GGA-PBE run on InGe (space group I-4m2) (remark: doubtful: it includes the strain energy of another functional's geometry) finished: formation energy per atom = 0.2 eV per atom
CHGNet 0.3.0 (machine-learned potential) run on Au4In3Sn (space group Pmm2), -1.2% uniaxial strain along [001] (remark: doubtful: it relaxed to a cell whose proportions differ from the given one's by over 8%) finished: strain energy = 0.088 meV atom⁻¹, uniaxial tensile stress (negative in compression) = -0.078 GPa
GGA-PBE run on HfAuGa (space group P-6m2), +4.5% biaxial strain in the (0001) plane finished: electronic DOS in a window of about ±0.2 eV centered on the Fermi energy = 0.470 states/eV per atom, strain energy = 57.09 meV atom⁻¹, average in-plane normal stress (+ tensile, − compressive) = 10.35 GPa
GGA-PBE run on ordered Mg0.125Zn0.875O (space group No. 6), -0.5% uniaxial strain along [001] finished: longest O bond length in the first coordination shell = 2.011 Å, average Poisson strain = 0.173 %